DFT results

RbCr3O8 in C2/m; r2SCAN+U and HSE06; electronic permittivity 3.54; ionic permittivity 3.48; refractive index 1.88; birefringence 0.237; reflectance below the gap 0.094; electronic polarisability 20.5 Å³ per formula unit
K2SnCl6 in P21/c; HSE; electronic permittivity 2.76; refractive index 1.66; birefringence 0.002; reflectance below the gap 0.062; electronic polarisability 21.5 Å³ per formula unit; vs experiment: K2SnCl6 (Fm-3m): refractive index 1.6517 (single crystal, at 656.3 nm)
monoclinic Na2O8Si3Zn in P21, No. 4; r²SCAN; electronic permittivity 2.48; ionic permittivity 4.15; refractive index 1.57; birefringence 0.024; reflectance below the gap 0.050; electronic polarisability 14.0 Å³ per formula unit
Ir2Se3 in R-3c; HSE; electronic permittivity 15.7; refractive index 3.97; birefringence 0.066; reflectance below the gap 0.357; electronic polarisability 18.9 Å³ per formula unit
Na2CuF4 in P21/c; r2SCAN and HSE06; electronic permittivity 2.02; ionic permittivity 3.66; refractive index 1.42; birefringence 0.048; reflectance below the gap 0.030; electronic polarisability 5.07 Å³ per formula unit
orthorhombic ClO4Sr2V in Pbcm, No. 57; r²SCAN; electronic permittivity 3.14; ionic permittivity 5.38; refractive index 1.77; birefringence 0.029; reflectance below the gap 0.077; electronic polarisability 14.0 Å³ per formula unit
monoclinic IrPSb in P21/c, No. 14; r²SCAN; electronic permittivity 17.4; ionic permittivity 7.19; refractive index 4.18; birefringence 0.225; reflectance below the gap 0.377; electronic polarisability 11.3 Å³ per formula unit
rhombohedral niobium titanium phosphate (TiNb(PO4)3) in R3c, No. 161; r²SCAN; electronic permittivity 3.51; ionic permittivity 9.10; refractive index 1.87; birefringence 0.049; reflectance below the gap 0.092; electronic polarisability 25.7 Å³ per formula unit
orthorhombic Ca3F2Sn in Cmcm, No. 63; HSE; electronic permittivity 8.93; refractive index 2.99; birefringence 0.597; reflectance below the gap 0.249; electronic polarisability 23.8 Å³ per formula unit
inverse spinel magnesium orthostannate in Imma, No. 74; r²SCAN; electronic permittivity 3.24; ionic permittivity 4.87; refractive index 1.80; birefringence 0.095; reflectance below the gap 0.082; electronic polarisability 8.25 Å³ per formula unit
rhombohedral KNdTe2 in R-3m, No. 166; HSE; electronic permittivity 5.87; refractive index 2.42; birefringence 0.382; reflectance below the gap 0.173; electronic polarisability 21.8 Å³ per formula unit
α′H-dicalcium silicate in Pnma, No. 62; r²SCAN (remark: has imaginary modes); electronic permittivity 2.99; refractive index 1.73; birefringence 0.006; reflectance below the gap 0.072; electronic polarisability 8.67 Å³ per formula unit; highest polar longitudinal frequency 1017 cm-1; vs experiment: refractive index 1.642 (γ (olivine type), at 589 nm, least principal value), size of the birefringence 0.012 (γ)
orthorhombic dysprosium aluminate (DyAlO3) in Pnma, No. 62; HSE; electronic permittivity 3.74; refractive index 1.93; birefringence 0.029; reflectance below the gap 0.101; electronic polarisability 5.77 Å³ per formula unit
cubic Cu6S8WZr in F-43m, No. 216; HSE; electronic permittivity 5.52; refractive index 2.35; birefringence 0.000; reflectance below the gap 0.162; electronic polarisability 47.7 Å³ per formula unit
orthorhombic FeIn2O7Sb in Imma, No. 74; HSE; electronic permittivity 4.58; refractive index 2.14; birefringence 0.015; reflectance below the gap 0.132; electronic polarisability 16.6 Å³ per formula unit
hexagonal As2CaO6 in P63/mcm, No. 193; HSE; electronic permittivity 3.21; refractive index 1.79; birefringence 0.162; reflectance below the gap 0.080; electronic polarisability 10.5 Å³ per formula unit; vs experiment: As2CaO6 (P-31m): refractive index 1.635 (at 589 nm, greatest principal value)